Simulation summary

- KW5ReAsTe7 (space group P1): r²SCAN formation energy -0.17 eV/atom
- RbBaCaTeO5F (space group P4/nmm): r²SCAN bulk modulus 91 GPa
- AsPS3 (space group P2_1/c), start: r²SCAN: G0W0 from r²SCAN least direct gap by G0W0 from r2SCAN 3.08 eV, excess of the least direct gap over the band gap by G0W0 from r2SCAN 0.05 eV
- YHf3N5 (space group Cmcm), (001) surface: PBEsol surface energy 1.74 J/m2
- B2ONH (space group C2/m): r²SCAN electronic permittivity by r2SCAN 2.73
- LaPtGe (space group P63/mmc): r²SCAN density 9.76 g/cm³, energy above competing phases 34 meV/atom, cohesive energy 5.67 eV/atom, states at Fermi level 1.01 per eV per atom
- Ca4Bi9CdSbO30 (space group P3): HSEsol formation energy -1.32 eV/atom
- AlTiO3 (aluminum titanium oxide) (space group P-1): r²SCAN+U largest atomic moment 0.68 μB, magnetisation 0.00 T, lead of parallel spins over the best other order -1 meV per magnetic atom
- NaBeSi3P5 (space group C2/c): r²SCAN+rVV10 net magnetic moment 0.00 μB/atom
- Be2Al5Si2As9 (space group C2): HSE06 formation energy -0.44 eV/atom
- Fe2P2O7 (space group P-1): r²SCAN+U shear modulus 51 GPa, Young's modulus 133 GPa
- Tl2YSb4O12Cl (space group Cm): r²SCAN+rVV10 formation energy -1.73 eV/atom
- rhombohedral NiSe: r²SCAN formation energy -0.33 eV/atom; vs observed: NiSe (phase not stated): formation enthalpy = -14.1 kcal/mol (298 K)
- TiWN4H2 (space group Pm): r²SCAN+rVV10 bulk modulus 82 GPa
- MnTi3N4 (space group P4/mmm), neutral N vacancy, N-rich: r²SCAN formation energy 1.64 eV
- Cu2TaO4 (copper tantalum oxide) (space group P-1), (111) facet: r²SCAN+U+rVV10 surface energy 0.79 J/m2
- TaN (tantalum nitride) (space group P-62m), (10-11) facet: r²SCAN adsorption energy of F by r2SCAN -2.51 eV
- BaB2S (space group P4/nmm): r²SCAN+rVV10 volume 18.7 Å³/atom
- LiIn2Al2As3Te2 (space group I-4m2): r²SCAN+rVV10 bulk modulus 48 GPa
- Re2Au7Al2Si2 (rhenium gold aluminum silicide) (space group I4/mmm): r²SCAN volume 15.7 Å³/atom
- Hf (space group P-62m): r²SCAN formation energy 0.09 eV/atom
- LaNi4B (space group P6/mmm), (11-23) surface, no spin: r²SCAN surface energy 1.75 J/m2
- (01-1)-oriented Bi8In3IrTa3SbO28 surface (space group P1): r²SCAN (remark: may be polar) surface energy 0.90 J/m2
- V2O5·3H2O (space group P1): HSE06 theoretical least direct gap 3.42 eV